DFT results

Formula & Space group & Theory & Remark & net magnetic moment μ [μB per atom] & observed \\
\hline
UZr$_5$C$_6$ & C2/m & DFT-r2SCAN & - & 0.00 & - \\
orthorhombic Ba$_2$SiO$_4$ & Pnma & r2SCANh & - & 0.00 & - \\
ordered Mg$_{0.2}$Hg$_{0.8}$Te & I$\bar{4}$ & DFT-r2SCAN & - & 0.00 & - \\
ordered Mg$_{0.8}$Zn$_{0.2}$O & I4/m & vdW-DF3-opt2 & - & 0.00 & - \\
DyNi4As2 & P42/mnm, #136 & DFT-r2SCAN & 4f moments left out & 0.00 & - \\
Ba2Zn3In5 & Ibam & DFT-r2SCAN & - & 0.00 & - \\
TlCuZrTe$_3$ & Cmcm & DFT-HSE06 & - & 0.00 & - \\
Tm$_2$C$_2$Te & C2/c & r2SCAN+rVV10 & 4f moments left out & 0.00 & - \\
RbCaAs & P63/mmc & r2SCAN+rVV10 & - & 0.00 & - \\
Ti$_4$GaSn & P$\bar{6}$m2 & DFT-PBEsol & - & 0.00 & - \\
Ti5Al2CN2 & R-3m & DFT-r2SCAN & - & 0.00 & - \\
BiMoO$_4$ & P$\bar{1}$ & DFT-r2SCAN & - & 0.00 & - \\
V$_3$MoO$_6$ & R32 & r2SCAN+rVV10 & - & 0.00 & - \\
L21 Co$_2$HfAl & - & DFT-r2SCAN & - & 0.00 & saturation moment per atom = 0.203 μB (at 4.2 or 5 K) \\
BaMgSi & P4/nmm & DFT-r2SCAN & - & 0.00 & - \\
Gd$_2$AsO$_5$ & P4/n & DFT-r2SCAN & the magnetic order is undecided & 0.00 & - \\
LaGaTe$_2$ & P2$_1$/m & HSEsol & - & 0.00 & - \\
La$_4$Sb$_2$Te & I$\bar{4}$2d & revTPSS & - & 0.00 & - \\
L11 NiCu & - & OFR2 & the magnetic order is undecided & 0.00 & - \\
Ni2V2O7 & P21/c & DFT-r2SCAN & - & 0.00 & - \\
stannite-type CuZn$_2$GaS$_4$ & - & DFT-HSE06 & - & 0.00 & - \\
CdGa$_4$As$_4$S & R3m & r2SCAN+rVV10 & - & 0.00 & - \\
Li4F3 & R-3m & r2SCAN+rVV10 & - & 0.00 & - \\
TiTa$_3$B$_4$ & Cm & DFT-r2SCAN & - & 0.00 & - \\
Sr3Mg7Ga4 & Immm & DFT-r2SCAN & - & 0.00 & - \\
BiSb$_2$Te$_3$ & P$\bar{3}$m1 & r2SCAN+rVV10 & - & 0.00 & - \\
BaSr$_2$Sn$_3$O$_9$ & C2 & r2SCAN+rVV10 & - & 0.00 & - \\
DyAuIn & P$\bar{6}$2m & DFT-r2SCAN & 4f moments left out & 0.00 & - \\
La$_5$AuIn$_2$ & I4/mcm & DFT-r2SCAN & - & 0.02 & - \\
Pd$_4$Au$_3$Ga & I4/mmm & r2SCAN+rVV10 & - & 0.00 & - \\
ZnMnIn4S8 & Cm & r2SCAN+rVV10 & - & 0.00 & - \\
MgTa2O6 & Pc & r2SCAN+U & - & 0.00 & - \\